Calculated properties

According to HSEsol, Al3Pt in Pm-3m has a calculated band gap of 0.00 eV.
At the HISS level, V₂CuGa in No. 123 shows a calculated band gap of 0.00 eV.
At the PBEsol+DMFT level, BaVNiAs2 in I-4m2 shows a calculated band gap of 0.00 eV.
At the HSE06 level, Ca2LaS3 in P-3m1 shows a calculated band gap of 0.00 eV.
According to PBEsol+DMFT, CrWSb4 in I422 has a calculated band gap of 0.00 eV.
According to HSE06, Ru2Pt in P-6m2 has a calculated band gap of 0.00 eV.
At the r2SCAN+rVV10 level, BeCu2SnTe4 in I-42m shows a calculated band gap of 0.00 eV.
According to evGW0@PBEsol, NaLaScNbO₆ in No. 146 has a calculated band gap of 6.37 eV.
At the PBEsol level, Ti₄PAsBiSb in No. 10 shows a calculated band gap of 0.00 eV.
According to r²SCAN, Ba3SSe2 in Immm has a calculated band gap of 2.41 eV.
According to TM, Sr₈RuIr₃ in No. 221 (under uniaxial strain of -1% in the [111] direction) has a calculated band gap of 0.00 eV.
At the GW (G0W0 from r2SCAN) level, SnGe₃Se₈ in No. 81 shows a calculated band gap of 2.55 eV.
At the PBEsol level, Ti₃MoSi₂ in No. 42 (under uniaxial strain of +1% in the [010] direction) shows a calculated band gap of 0.00 eV.
When CdTe (cubic, F-43m) is measured, the band gap is 1.45 eV. At the mBJ level, cinnabar-phase cadmium telluride shows a calculated band gap of 1.01 eV.
At the HSE06 level, Ta₂WMoAs₄ in No. 38 (with the lattice vectors of Ta₂WMoP₄) shows a calculated band gap of 0.00 eV.
At the EV93 level, Rb2VF4 in I4/mmm (+1% biaxial strain in the (001) plane, other dimensions held) shows a calculated band gap of 1.73 eV.
According to evGW0@r2SCAN, SnSi₇ in No. 25 (with the lattice vectors of GeSi₇) has a calculated band gap of 0.75 eV.
At the r²SCAN level, Ta2NbV3Mn6 in Cmmm shows a calculated band gap of 0.00 eV.
According to TPSS, TiRu2 in Fd-3m has a calculated band gap of 0.00 eV.
According to PBEsol, Mg3Ga3Si2TaO14 in P321 has a calculated band gap of 3.61 eV.
At the OFR2 level, LiMgLaPd₂ in No. 119 shows a calculated band gap of 0.00 eV.
According to r²SCAN, Na₃Li₃TePo₂ in No. 44 (ε = +2.25% along [001], all other strain components zero) has a calculated band gap of 2.29 eV.
According to WC, Mg₂RuZn in No. 44 has a calculated band gap of 0.00 eV.
At the r2SCAN+D3(BJ) level, HfVS₂Se₂ in No. 10 shows a calculated band gap of 0.00 eV.
According to HSE12, TaPt₈ in No. 139 has a calculated band gap of 0.00 eV.
According to N12, In2GaNAs2 in P3m1 has a calculated band gap of 0.00 eV.
According to HSE06, MgCd3S3Se in P3m1 (at 1 GPa) has a calculated band gap of 2.05 eV.
According to PBEsol, ZnCdGeSe4 in I-4 has a calculated band gap of 1.40 eV.
In the lab, unstrained SiC (2H, P63mc) shows a band gap of 3.3 eV. At the DD-r2SCANH level, 2H-SiC in P63mc (+1.5% biaxial strain in the (11-20) plane) shows a calculated band gap of 3.35 eV.
According to BLYP, Y2InSe in R-3m has a calculated band gap of 0.00 eV.
According to DD-RSH-CAM, ScIn₂AlN₄ in No. 160 has a calculated band gap of 2.87 eV.
At the rMS-RPBEl level, Cu3Au-type TaIr₃ (under 8 GPa pressure) shows a calculated band gap of 0.00 eV.